First-principles data

| compound | symmetry | case | theory | computed band gap [eV] | expt. |
|---|---|---|---|---|---|
| Bi3GaO6 | P2_1/c | (001) face, 16.2 Å film | HSE06 | 2.99 | - |
| B3P2As | P3m1 | (11-20) surface, 9.8 Å film | HSE06 | 1.19 | - |
| Ni2H | P-3m1 | (10-11) face, 9.6 Å film | HSE12s | 0.00 | - |
| CaMgF4 | C2/c | (110) surface, 9.6 Å film | HSE06 | 7.91 | - |
| Ca2ScO3 | Immm | - | r2SCAN | 0.00 | - |
| Cs2RbMnO4 | Imm2 | - | r²SCAN+rVV10 | 2.01 | - |
| Y2Pd5Ge2 | P4/mmm | - | HSE06 | 0.00 | - |
| Hf4CN | Cmmm | - | r²SCAN-L | 0.00 | - |
| BaCoTe2O8 | C2/m | (100) face, 4.2 Å film | HISS | 2.65 | - |
| MgHf2C | R3m | - | HISS | 0.00 | - |
| Sr | Im-3m | (111) surface, 13.5 Å film | r2SCAN | 0.00 | bulk Sr (phase not stated): band gap 0 eV (metallic, no gap) |
| ordered Hf0.4Zr0.4Ti0.2Se2 | Cm | 2D sheet, 2 layers | r2SCAN | 0.41 | - |
| TiAgAl2 | I-4m2 | (100) face, 3.9 Å film | HSE12 | 0.00 | - |
| KLiS | - | (100) film, about 13 Å thick | HSE06 | 3.37 | - |
| Co2Pd3Ni4 | C2/m | - | PBEsol | 0.00 | - |
| Fr2SnI4 | I4/mmm | (100) face, 9.2 Å film | HISS | 1.95 | - |